First-principles data

compound, space group, system, functional, result, experiment
antiperovskite Ca3PbO, #221, -, r²SCAN, Poisson's ratio (Hill average) 0.165; longitudinal speed of sound in a polycrystal 4.989 km/s; transverse speed of sound in a polycrystal 3.161 km/s; elastic Debye temperature 365.2 K, -
TlBr, #225, with the lattice vectors of TlI, rSCAN, Poisson's ratio (Hill average) 0.239; longitudinal speed of sound in a polycrystal 1.601 km/s; transverse speed of sound in a polycrystal 0.937 km/s; elastic Debye temperature 87.88 K, "unstrained TlBr (CsCl type, Pm-3m): longitudinal speed of sound 2.139 km/s (single crystal, 300 K, Hill average of single-crystal constants, ultrasonic pulse), transverse speed of sound 1.096 km/s (single crystal, 298 K, Hill average of single-crystal constants, ultrasonic pulse); unstrained TlBr (Pm-3m): Poisson's ratio 0.33, Debye temperature 114 K (from elastic constants)"
luzonite AlGa3As4, P-43m, -, PBEsol+D3, Poisson's ratio (Hill average) 0.260; Vickers hardness (empirical estimate) 6.303 GPa; longitudinal speed of sound in a polycrystal 5.127 km/s; transverse speed of sound in a polycrystal 2.921 km/s; elastic Debye temperature 341.2 K, -
alpha-Sn, #227, -, LAK, Poisson's ratio (Hill average) 0.227; Vickers hardness (empirical estimate) 3.580 GPa; longitudinal speed of sound in a polycrystal 3.601 km/s; transverse speed of sound in a polycrystal 2.140 km/s; elastic Debye temperature 209.7 K, "Debye temperature 210 K (gray); Sn (I41/amd): Vickers hardness 7 kgf/mm² (microhardness), longitudinal speed of sound 3.32 km/s (298 K), transverse speed of sound 1594 m/s (293 K); Sn (tetragonal, I41/amd): Poisson's ratio 0.33 (298 K)"